Calculated properties

r2SCAN+U predicts that monoclinic Ac2TiVO6 (#14) has a hole mass (normal to the ab plane) of 2.5 m_e, a hole mass (along a) of 5.0 m_e and a hole mass (along b) of 5.1 m_e. r2SCAN+U predicts that monoclinic CaFeF5 (#14) has an elastic constant (C11) of 61.6 GPa, an elastic constant (C12) of 52.8 GPa, an elastic constant (C13) of 34.1 GPa, an elastic constant (C22) of 97.1 GPa, an elastic constant (C23) of 35.9 GPa and an elastic constant (C33) of 116 GPa. HSE06 predicts that cubic Cr2V2OF6 (#227) has a sizes of the largest moments within atomic spheres (Cr) of 3.40 μB and a sizes of the largest moments within atomic spheres (V) of 2.20 μB. r²SCAN predicts that Sc4Pt2AuZn (R-3m) has a width of hyperbolic range of 0.00 eV and a mean interband ε2 from 800 to 2500 nm of 31.